Calculated properties

We ran harmonic transition-state theory on optB88-vdW//rev-vdW-DF2 on the reaction Rh(MeCp)(chd)* → Rh(cyclo[CH2CHCHCHCHCH])(MeCp)* + H* on Rh(211) precovered with 7.9 O per nm² (1.78 nm² cell, chd: 1,3-cyclohexadiene) (remark: the same calculation in rev-vdW-DF2 missed its lab check on clean surfaces' barriers; the surface itself rearranges; the layer rearranges into a higher form than its reference, and a lower one may exist; may be too fast, as any rise to the separated fragments isn't counted) and found that its common logarithm of the reaction probability per surface collision from the gas phase at 300 °C, layer blocking not included is -5.5. When the breakup of surface-bound HCOOH into adsorbed HCO and OH fragments on the (0001) face of ruthenium already carrying 2.9 PF3 per square nanometer (1.02 nm² cell) is calculated with harmonic transition-state theory on optB88-vdW//rev-vdW-DF2 (remark: the same calculation in rev-vdW-DF2 missed its lab check on clean surfaces' barriers; any barrier to entering the layer is left out), the common logarithm of the reaction probability per surface collision from the gas phase at 300 °C, layer blocking not included is -0.1.